First-principles data

1. interstitial O near the interface of amorphous Al2O3 on amorphous InGa3Zn2O8, 2.9 Å into the amorphous Al2O3 from interface 2, bonded to 4 Al at charge +2, bonded to 3 Al at charge -2: TASK (remark: one site in one model; one charge is only metastable; the glass itself may hold the carrier; the defect moves or rebonds away from this site; the same calculation in HSE06 missed its lab check) E_t − E_v (+2/+1), a-InGa3Zn2O8 -0.04 eV, E_t − E_v (+2/0), a-InGa3Zn2O8 -0.32 eV